DFT results

formula & symmetry & case & method & remark & result \\
\hline
Cu(P(CH3)3)Cp adsorbed on Cu(111) & - & - & rev-vdW-DF2 & this method missed its lab check & formation energy (against Cu(P(CH3)3)Cp(g)) -1.20 eV; ΔE$_f$ [Cu(s), CH$_4$(g), PH$_3$(g), H$_2$(g) reference] 6.50 eV \\
reaction TiCl4(g) + 7/3 Al(CH3)3(g) + 7/2 H2(g) → TiAl(s) + 4/3 AlCl3(g) + 7 CH4(g) & - & - & r²SCAN+rVV10//rev-vdW-DF2 & this method missed its lab check, putting depositions too far uphill & electronic reaction energy ΔE$_r$ -5.12 eV; reaction Gibbs energy at 200 °C with all gaseous species at partial pressures of 1 bar -4.79 eV; reaction Gibbs energy at 300 °C with all gaseous species at partial pressures of 1 bar -4.84 eV; reaction Gibbs energy at 400 °C with all gaseous species at partial pressures of 1 bar -4.86 eV \\
c-indium oxide & - & aluminum substituting for indium (Al$_{In}$), charge +1, spin 1/2, on the In site with 6 O at a mean 2.19 Å, about C2 symmetry, nucleus: Al with 6 O at 1.93 to 2.00 Å, part of the defect, 1.93 Å from the atom with the most spin & PBEsol on HSE06 geometries & the isotropic part lacks core polarization & ²⁷Al Fermi contact coupling A$_{iso}$ -23.0 MHz; axial hyperfine coupling constant b of ²⁷Al with A∥ = a + 2b -0.70 MHz \\
gaseous VO(NH2)2⁺ & - & cation of: diamidooxovanadium & ωB97M-V//ωB97X-D3(BJ) & - & spin multiplicity of the ground state 1 \\
pristine Ta(110) & - & reaction aniline → NHPh* + H* (by N-H scission), 1.23 nm² of surface per supercell & optB88-vdW//r²SCAN+rVV10 & r2SCAN+rVV10 missed its lab check on barriers & activation energy from the adsorbed state 0.77 eV; transition-state energy referenced to the reactants at infinite separation -2.08 eV \\
the reaction OH* → H* + O* on Rh(211) & - & - & harmonic transition-state theory on r²SCAN+rVV10//rev-vdW-DF2 & the same calculation in rev-vdW-DF2 missed its lab check on barriers; the slab's lower magnetic state isn't used & log10 k$_{fwd}$ (s⁻¹) at 200 °C 4.3; log10 k$_{fwd}$ (s⁻¹) at 300 °C 5.8; log10 k$_{fwd}$ (s⁻¹) at 400 °C 6.9; 300 °C reverse rate constant per site at unit coverages, log10(k/s⁻¹) 6.1 \\
V_O filled by two H in amorphous In-Ga-Zn-O, In:Ga:Zn = 3:2:1 & - & averaged over sites, E$_F$ = CBM, ½O$_2$ and ½H$_2$ references & DFT-HSE06 & a learned potential made the glass; not checked against measurements & defect formation energy, q = +2 2.43 eV; defect formation energy, q = 0 3.91 eV \\
Si₂O≡Si• centre near the interface of SiO$_2$ on Si$_{0.75}$Ge$_{0.25}$(001) pseudomorphically strained to Si & - & 0.7 Å into the Si0.75Ge0.25 from interface 2, total charge 0, reaction: Si-H + HF → Si-F + H2 & DFT-r2SCAN & one path at one site in one model; an end point may not be fully relaxed; the products have a lower arrangement; not checked against measurements & energy of the final state with respect to the neutral passivated site alone and a free HF molecule -0.25 eV \\
gaseous MoCp(OMe)2⁺ & - & singlet, cation of: (cyclopentadienyl)dimethoxomolybdenum & PBE0-D3(BJ)//ωB97X-D3(BJ) & - & singlet–triplet electronic energy gap (E$_T$ − E$_S$) 0.15 eV \\
gas-phase reaction Al(CH3CH(CH3)O)(CH3)2 + SiH(OSiH3)3 → Al(Si(OSiH3)3)(CH3CH(CH3)O)(CH3) + CH4 & - & second reactant: a molecular model of a hydride; surface modeled: silica & PW6B95-D3(BJ)//ωB97X-D3(BJ) & not checked against measurements & Δ$_r$H(298 K) -2.5 kJ mol⁻¹ \\
gas-phase reaction Ge(OiPr)4 + H2S → Ge(OiPr)3(SH) + iPrOH & - & - & ωB97M(2)//PBE0-D3(BJ) & not checked against measurements; the barrier from the reactants' complex may be much higher & Δ‡H (one step, 298 K, from separated reactants) 73.5 kJ mol⁻¹ \\
molybdenum (Mo) & Im$\bar{3}$m, #229 & lanthanum on the molybdenum sublattice at the γ$_{us}$ configuration for (110) slip by 1/2[1$\bar{1}$1] & RPBE on r²SCAN geometries & not checked against measurements; the reference site may not be converged & segregation energy at the site closest to the fault plane (negative = bound) -1.200 eV \\
wurtzite AlN alloyed with Gd at 4.17% of the cation sites & - & zero external stress, random alloy modelled by one Al$_{46}$Gd$_2$N$_{48}$ SQS & r²SCAN+rVV10 & - & average Bader charge of Al 2.50 e; average Bader charge of Gd 1.87 e; average Bader charge of N -2.47 e \\
gaseous Nb(NMe2)⁻ & - & quartet, anion of: (dimethylamido)niobium & ωB97X-D3(BJ) & - & charge on the Nb atom from Hirshfeld population analysis (HPA) -0.58 e; Hirshfeld charge on the NMe2 ligand -0.41 e; Hirshfeld N$_α$ − N$_β$ for the Nb atom 2.90; dimethylamido ligand spin population from Hirshfeld analysis 0.10 \\
an adlayer of OH on Al/Ir-terminated IrAl(110) & - & 1.02 nm² cell & rev-vdW-DF2 & not checked against measurements & E$_f$ per adsorbate at 1.0 nm⁻² (average, referenced to H$_2$O(g) and H$_2$(g)) -0.59 eV; E$_f$ per adsorbate at 3.9 nm⁻² (average, referenced to H$_2$O(g) and H$_2$(g)) -0.66 eV \\
amorphous ternary oxide containing gallium and zinc in a mole ratio of 2 to 1 & - & Zn atom (bonded to 4 O at 1.93 to 2.06 Å), quenched sample no. 1, free of defects & r²SCAN with semicore states & such values missed their lab check; a learned potential made the glass & zinc-67 quadrupolar coupling C_Q 17.0 MHz \\
wurtzite AlN alloyed with Sc at 37.5% of the cation sites & - & no applied stress, one quasirandom Al$_{30}$Sc$_{18}$N$_{48}$ supercell, single-domain homogeneous reversal by way of the h-BN-type structure & DFT-PBEsol & not checked against measurements; probably an upper bound & transition-state energy for polarization switching, relative to the initial polar state 36.5 meV per formula unit \\
bare NiAl(110) surface & - & surface Al atom (bonded to 6 Ni and 2 Al, and to N of the adsorbate; 0.4 Å above the adsorbate-free surface's top heavy atom; one of 2 alike) beside intact adsorbed Hf(NMe2)4, surface coverage 1.08 nm⁻² & r²SCAN ΔSCF on r²SCAN+rVV10 geometries & its lab check passed, but had no case like this & binding energy offset of the aluminum 2p3/2 photoemission peak from the substrate's own peak 0.20 eV; Al 2p3/2 CLS in the initial-state approximation, relative to the substrate peak 0.25 eV; relaxation contribution to the Al 2p3/2 chemical shift with respect to the substrate peak -0.05 eV \\
IGZO (InGaZnO$_4$) & P2/m, #10 & tin-vacancy pair (Sn$_{In}$–V$_{Ga}$), ordered-cation model, ground-state structure for each q & HSEsol & not checked against measurements & relaxation volume at charge -1, Fermi level at the top of the valence band 2.2 Å³; relaxation volume in charge state -1 with the Fermi level at the conduction band minimum -1.4 Å³ \\
a 3-atom Sn cluster on Ru(0001) & - & lowest form found, unreacted with the surface & DFT-PBEsol & the same calculation in r2SCAN+rVV10 missed its lab check; the program warned about an electronic state & per-atom atomization energy of the supported cluster, to free atoms and the bare surface 4.95 eV \\
monoclinic zirconia & - & oxygen vacancy (V$_{O}$), charge +1, spin 1/2, on the O site with 3 Zr at a mean 2.09 Å, about C1 symmetry, nucleus: Zr with 6 O at 2.05 to 2.17 Å, 4.15 Å from the atom with the most spin & DD-PBE0 on HSE06 geometries & not checked against measurements & ⁹¹Zr nuclear quadrupole coupling constant (NQCC) -63.1 MHz \\
amorphous ternary oxide containing indium and zinc in a mole ratio of 2 to 1 & - & O atom (bonded to 4 In; 3.72 Å from the defect) at interstitial H (charge -1; as H on metal; nearest metals In at 1.8 Å, In at 1.9 Å, Zn at 2.9 Å, In at 3.0 Å and Zn at 3.4 Å) & DFT-r2SCAN & not checked against measurements; a learned potential made the glass; usually not the lowest form at this charge; without the cell's charged background, about 0.2 eV higher per unit of positive charge; with the core hole its sign may differ & initial-state ΔBE(O 1s) vs. the O mean in the defect-free film -0.13 eV; O 1s binding energy shift without final-state effects, relative to the same atom in the absence of the defect 0.15 eV \\
titanium-doped tetragonal-phase HfO$_2$ (P42/nmc), doping level 18.8% of cation sites & - & zero external stress, random alloy modelled by one Hf$_{26}$Ti$_6$O$_{64}$ SQS & DFT (LDA) & not checked against measurements; the tetragonal cell is distorted, and is tetragonal only on average; the cell is held, and may deform if free & ε$_∞$ (mean) 5.51 \\
CO adsorbed on Al-terminated Al3Ti(110) & - & - & detailed balance with unit sticking on r²SCAN+rVV10//rev-vdW-DF2 & the same calculation in rev-vdW-DF2 missed its lab check on binding energies & desorption rate constant at 200 °C, log10(k/s⁻¹) 2.6; desorption rate constant at 300 °C, log10(k/s⁻¹) 4.8; desorption rate constant at 400 °C, log10(k/s⁻¹) 6.4 \\